First-principles data

a-InGaZnO (In:Ga:Zn = 1:1:4), metal with a share of the trapped electrons at interstitial H (charge -1; with two electrons trapped on metals)
functional: r2SCAN ΔSCF
remark: not checked against measurements; a learned potential made the glass; some sites may ionize in a larger cell; some sites aren't minima in HSE06; some sites include a lasting rearrangement of the glass; most sites are probably less stable than at charge +1
1-sigma scatter of the In 3d core-electron binding energy shift (ΔCEBE) across 16 sites where the atom concerned is indium: 0.19 eV

monoclinic hafnium(IV) oxide (space group P21/c), substitutional N on the O site (N_O), O site, CN = 3 (Hf), d_avg = 2.08 Å, M = 0 μB (q = +5), 1 μB (q = +4)
functional: hybrid DFT (HSE06)
remark: it has rearranged away from the named sites; an unsure charge correction; such energies were too low in their lab check
vertical emission energy for radiative electron capture at charge state +5: 3.72 eV

exchange reaction MoF6(g) + AlCl3(g) → MoClF5(g) + AlCl2F(g)
functional: ωB97M-V//ωB97X-D3(BJ)
remark: not checked against measurements
ΔHr(T = 298 K): 10.6 kJ/mol
molar Gibbs energy change on reaction at 100 °C and a pressure of 1 bar: 2.2 kJ/mol
molar Gibbs energy change on reaction at 200 °C and a pressure of 1 bar: -0.1 kJ/mol
molar Gibbs energy change on reaction at 300 °C and a pressure of 1 bar: -2.4 kJ/mol
molar Gibbs energy change on reaction at 400 °C and a pressure of 1 bar: -4.6 kJ/mol

gas-phase reaction HfCl4 + Si(OH)2(OSiH3)2 → Hf(OSi(OH)(OSiH3)2)Cl3 + HCl, second reactant: a molecular model of a geminal silanol; surface modeled: silica
functional: transition-state theory with Eckart tunneling on ωB97M-V//ωB97X-D3(BJ)
remark: not checked against measurements; another of the model's groups binds in the highest saddle, which may lie too low; overstated, as the saddle lies below the reactants
log10 of the ratio of reaction rate to collision rate at 100 °C in the high-pressure limit: -3.4
log10 of the ratio of reaction rate to collision rate at 200 °C in the high-pressure limit: -4.2
log10 of the ratio of reaction rate to collision rate at 300 °C in the high-pressure limit: -4.7
log10 of the ratio of reaction rate to collision rate at 400 °C in the high-pressure limit: -5.0

a-InGaZnO (In:Ga:Zn = 1:3:6), O atom (bonded to 2 Ga and 2 Zn; 3.52 Å from the defect) at interstitial H (charge -1; as a hydroxyl; nearest metals Zn at 2.5 Å, Zn at 2.6 Å, Zn at 2.7 Å, Ga at 2.8 Å and Ga at 2.8 Å)
functional: DFT (r2SCAN)
remark: such values missed their lab check; a learned potential made the glass; metals trap two of the electrons, and in HSE06 such forms are almost never as stable as charge +1
¹⁷O quadrupole coupling C_Q (eQV_zz/h): 2.85 MHz
quadrupole asymmetry parameter η: 0.08

amorphous InGaZnO4 quenched at 270 K/ps, O atom (bonded to 2 In and 2 Zn; 2.84 Å from the defect) at an O vacancy holding two H (charge +2; as one H on metal and a hydroxyl; the missing O was bonded to 1 In, 1 Ga and 2 Zn; nearest metals Ga at 1.8 Å, In at 2.1 Å, Zn at 2.4 Å, Zn at 2.5 Å and In at 3.5 Å)
functional: LAK on r2SCAN geometries
remark: such values missed their lab check; a learned potential made the glass
¹⁷O quadrupole coupling C_Q (eQV_zz/h): 1.49 MHz

sphalerite-structure Ga0.75Sc0.25N:In (2.08 at.% of cations), 0 GPa, Ga35Sc12InN48 quasirandom supercell, single configuration
functional: HSE06 on r2SCAN+rVV10 geometries
remark: not checked against measurements
VBM position with the wurtzite VBM as zero, anion-aligned: -0.15 eV
conduction band edge position relative to the wurtzite conduction band edge, aligned at the anions: -0.17 eV

bare Ru(0001), C atom (in C5H7CuO2; bonded to 3 H and C; C-C 1.51 Å) of the adsorbed product of the step Cu(acac)2 → Cu(acac)* + acac*, coverage 0.99 per nm²
functional: r2SCAN ΔSCF on r2SCAN+rVV10 geometries
remark: not checked against measurements; the product may have lower forms
ΔEB(C 1s) relative to C bound to 4 H in CH4(g), with the adsorbate-free work function φ added to the Fermi-referenced EB: -0.92 eV
initial-state (IS) shift of the C 1s core-electron binding energy from that of C attached to 4 H in gaseous CH4, corrected by adding the adsorbate-free surface's work function: 2.64 eV
final-state (FS) term of the C 1s CLS (ref. C bound to 4 H in CH4 gas, adsorbate-free surface WF added): -3.56 eV

amorphous Ga2O3, O atom (neighbours Ga at 1.86 Å (which has 4 O), Ga at 1.89 Å (5 O), Ga at 1.98 Å (4 O); 2.69 Å from the defect) at interstitial H (charge -1; as H on metal; nearest metals Ga at 1.6 Å, Ga at 2.3 Å, Ga at 2.6 Å, Ga at 2.7 Å and Ga at 3.1 Å)
functional: DFT (r2SCAN)
remark: such values missed their lab check; a learned potential made the glass; usually not the lowest form at this charge; includes a lasting rearrangement of the glass
¹⁷O quadrupole coupling C_Q (eQV_zz/h): 4.87 MHz
quadrupole asymmetry parameter η: 0.67

α-quartz silicon(IV) oxide, substitutional H on the O site (H_O), each chemical potential set to the energy per atom of the pure element
functional: r2SCAN with HSE06 band edges
remark: not checked against measurements
defect formation enthalpy with the Fermi energy at midgap: 6.01 eV
lowest-formation-energy charge state at midgap: 1 e

dissociation of adsorbed N2 into 2 adsorbed N atoms on Co(0001)
functional: rev-vdW-DF2
remark: not checked against measurements
reaction energy at infinite separation of the adsorbed species: -0.59 eV

gas-phase dissociative electron attachment e⁻ + GeH(NMe2)2 → GeH(NMe2) + NMe2⁻
functional: ωB97M-V//ωB97X-D3(BJ)
remark: not checked against measurements
thermodynamic energy threshold E_thr at 0 K: 0.73 eV

e + RuF2(CO) → F + RuF(CO)+ + 2e (dissociative ionization, gas phase)
functional: PBE0-D3(BJ)//ωB97X-D3(BJ)
remark: not checked against measurements; a ground state's spin is unsure
thermodynamic energy threshold E_thr at 0 K: 12.95 eV

D0a Ni3Mo, (111) top surface, current along [10-1], single crystal, fully diffuse surfaces, setting with a < b
functional: r2SCAN + a Boltzmann size-effect model
remark: not checked against measurements; its bulk resistivity comes from a calculation that missed its lab check
295 K resistivity of a square nanowire, 5 nm × 5 nm cross-section: 121 micro-ohm cm
295 K resistivity of a square nanowire, 10 nm × 10 nm cross-section: 84.8 micro-ohm cm
295 K resistivity of a square nanowire, 20 nm × 20 nm cross-section: 66.9 micro-ohm cm

Ta2O5 (space group C2/m)
functional: RPBE//rev-vdW-DF2
remark: not checked against measurements; has imaginary modes
Gibbs free energy of formation at 200 °C from solid Ta and O2 gas at 1 bar (harmonic approximation): -2.357 eV atom⁻¹
Gibbs free energy of formation at 300 °C from solid Ta and O2 gas at 1 bar (harmonic approximation): -2.293 eV atom⁻¹
Gibbs free energy of formation at 400 °C from solid Ta and O2 gas at 1 bar (harmonic approximation): -2.230 eV atom⁻¹

an interstitial N2 molecule in amorphous In-Ga-Zn oxide (In:Ga:Zn = 2:1:1), at a site beside a void where it rests at charge 0 as an N2 molecule, with N bonded to no metal, and N bonded to no metal, Fermi level at the conduction band minimum, against N2 gas
functional: HSE06 (relaxed in HSE06)
remark: a learned potential made the glass; not checked against measurements; without dispersion; one site in one model
ΔEf (charge 0): 1.42 eV

In-terminated InAs(001) capped with Al2O3, As atom (bonded to 4 In at 2.63 to 2.64 Å; 8.2 Å into the InAs from the interface) in a stack
functional: r2SCAN ΔSCF on HSE06 geometries
remark: atoms' shifts narrowly missed their lab check; one small model of the interface
As 3d binding energy shift relative to the average inside the InAs layer: -0.01 eV

gas-phase elimination of atomic bromine from ReBr5⁺ yielding ReBr4⁺
functional: ωB97M-V//ωB97X-D3(BJ)
remark: not checked against measurements; far from the other functionals
0 K dissociation energy: 0.67 eV

unimolecular gas-phase decomposition of GeF2(OH)2 to GeF2(OH) + OH
functional: PBE0-D3(BJ)//ωB97X-D3(BJ)
remark: not checked against measurements
D_0: 4.26 eV

2-atom Ru nanocluster on OH- and H-functionalized Si(100)-(2×1) (one of each per dimer, all OH along one edge of the row), putative global minimum, including any reaction with the surface
functional: DFT-PBEsol
remark: the same calculation in r2SCAN+rVV10 missed its lab check; an atom lies within the surface; it reacts with the surface, and a lower structure may well be missing
Eb = [n E_adatom/slab − E_cluster/slab − (n − 1) E_slab]/n: 0.04 eV
E_f/atom, referenced to the bulk metal: 1.29 eV
binding energy per atom relative to free atoms (positive = bound): 6.48 eV

amorphous In-Ga-Zn oxide (In:Ga:Zn = 5:1:6), O atom (bonded to 3 In and 1 Zn; 3.77 Å from the defect) at interstitial H (charge -1; as H on metal; nearest metals Zn at 1.7 Å, Zn at 1.8 Å, Zn at 2.7 Å, Zn at 3.1 Å and Zn at 3.2 Å)
functional: DFT (r2SCAN)
remark: not checked against measurements; a learned potential made the glass; usually not the lowest form at this charge; without the cell's charged background, about 0.2 eV higher per unit of positive charge; with the core hole its sign may differ
initial-state ΔBE(O 1s) vs. the O mean in the defect-free film: 0.31 eV
O 1s BE shift (initial state only, same atom, defective minus pristine): -0.06 eV

clean Si(001)-2×1, with its top layer of Ge, reaction Sb2(g) → Sb2* (adsorption of a growth species), 2.36 nm² cell
functional: rev-vdW-DF2//r2SCAN+rVV10
remark: not checked against measurements
energy change on adsorption ΔE: -3.07 eV

4H-carborundum, substitutional Nb on the Si site (Nb_Si), quasi-cubic Si site, spin moment 0 μB in charge state +1 and 1 μB in charge state 0
functional: HISS
configuration coordinate displacement ΔQ for the +1/0 transition: 1.00 amu^½ Å
largest atomic displacement between the +1 and 0 charge states: 0.08 Å

adsorbate-free Si(001)-(2×1), reaction AsH3(g) → AsH2* + H* (dissociative adsorption; AsH2 goes to the Ga atom and H to the Si atom) at the two atoms of one dimer (bare Si and bare Ga), surface supercell of 2.36 nm²
functional: r2SCAN+rVV10
remark: this method missed its lab check on barriers; a lower path may exist; the adsorbed state is at another site
surface reaction barrier from the adsorbed reactant, E_act: 0.95 eV